According to PET-OMat-S (machine-learned potential), awaruite (Ni₃Fe) has a bulk modulus of 161 GPa.